Computed values

W-Pt compound WPt (P4/mmm, tetragonal), (101) surface, 11.4 Å thick film
functional: r2SCAN
calculated band gap: 0.0 eV

Al2CS (R3m, rhombohedral), Cl-for-S substitution, substitution level 1/7
functional: PBE
remark: doubtful
net spin moment of the cell: 0.102 μB
largest spin moment on one atom: 0.002 μB

rock-salt TiN (Fm-3m), (001) surface, 6.4 Å film
functional: revPBE
work function: 2.7 eV
experiment: TiN (Fm-3m): work function 3.74 eV (approximate value)

tantalum niobium nitride (TaNbN) (P31m, trigonal), neutral N vacancy defect (site 1 of 2), relative to the pure elements, supercell of 27 atoms
functional: r2SCAN
defect formation energy: 3.6 eV